Simulation summary

Formula  Space group  System  Method  Remark  Result
quartz (silica)  P3_221  V_Si-Li_i complex, charge -2, spin 1/2, about C1 symmetry, nucleus: O with 1 Si at 1.59 Å and 1 Li at 1.86 Å, 2.32 Å from the atom with the most spin  PBEsol on HSE06 geometries  HSE06, which gave the structure, may spread the hole too far  isotropic ¹⁷O hyperfine constant A_iso -68.5 MHz; A_dip(¹⁷O) (A∥ = A_iso + 2A_dip) -55.5 MHz; e²qQ/h for ¹⁷O -6.15 MHz; atomic spin population (Voronoi partitioning) 0.369 electrons
HfO2  Pca21  N on O's site next to a vacancy of O, charge 0, spin 1/2, on the O site with 3 Hf at a mean 2.10 Å and the O site with 4 Hf at a mean 2.18 Å, about C1 symmetry, nucleus: O with 3 Hf at 2.04 to 2.13 Å, 3.23 Å from the atom with the most spin  hybrid DFT (HSE06)  the electron may be partly the host's own  isotropic ¹⁷O hyperfine constant A_iso -14.2 MHz; A_dip(¹⁷O) (A∥ = A_iso + 2A_dip) -3.90 MHz; e²qQ/h for ¹⁷O 1.46 MHz; quadrupole asymmetry parameter 0.77; atomic spin population (Voronoi partitioning) 0.050 electrons; integrated s spin density inside the atomic PAW sphere 0.002 electrons
α-Al2O3  R-3c  Fe on Al's site, charge -1, spin 2, about C1 symmetry, nucleus: O with 3 Al at 1.80 to 1.92 Å and 1 Fe at 2.00 Å, 2.0 Å from the atom with the most spin  PBEsol on HSE06 geometries  -  isotropic ¹⁷O hyperfine constant A_iso -9.51 MHz; A_dip(¹⁷O) (A∥ = A_iso + 2A_dip) -2.21 MHz; e²qQ/h for ¹⁷O 1.72 MHz; atomic spin population (Voronoi partitioning) 0.067 electrons
monoclinic InGaZnO4 (IGZO)  P2/m  W_In-V_Zn complex, Ga and Zn ordered in rows, charge +2, spin 1/2, on the In site with 6 O at a mean 2.19 Å, about C1 symmetry, nucleus: O with 2 Ga at 1.86 to 2.18 Å and 2 Zn at 2.01 to 2.02 Å, 2.55 Å from the atom with the most spin  hybrid DFT (HSE06)  not fully relaxed  isotropic ¹⁷O hyperfine constant A_iso -15.1 MHz; A_dip(¹⁷O) (A∥ = A_iso + 2A_dip) -14.7 MHz; e²qQ/h for ¹⁷O -2.74 MHz; quadrupole asymmetry parameter 0.26; atomic spin population (Voronoi partitioning) 0.081 electrons; integrated s spin density inside the atomic PAW sphere 0.003 electrons
baddeleyite (zirconia)  -  Sn_Zr center, charge +1, spin 1/2, about C1 symmetry, nucleus: O with 1 Sn at 2.03 Å and 2 Zr at 2.06 to 2.17 Å, 2.75 Å from the atom with the most spin  PBEsol on HSE06 geometries  -  isotropic ¹⁷O hyperfine constant A_iso -2.19 MHz; A_dip(¹⁷O) (A∥ = A_iso + 2A_dip) -7.21 MHz; e²qQ/h for ¹⁷O -2.54 MHz; atomic spin population (Voronoi partitioning) 0.044 electrons
beta-Ga2O3  C2/m  N on O's site next to N on O's site, charge -1, spin 1/2, on the O site with 3 Ga at a mean 1.87 Å and the O site with 3 Ga at a mean 1.87 Å, about C2h symmetry, nucleus: O with 3 Ga at 1.82 to 1.94 Å, 3.07 Å from the atom with the most spin, mean of 4 alike  PBEsol on HSE06 geometries  this charge is never the stable one  isotropic ¹⁷O hyperfine constant A_iso 1.03 MHz; A_dip(¹⁷O) (A∥ = A_iso + 2A_dip) 0.13 MHz; e²qQ/h for ¹⁷O 6.53 MHz; atomic spin population (Voronoi partitioning) -0.001 electrons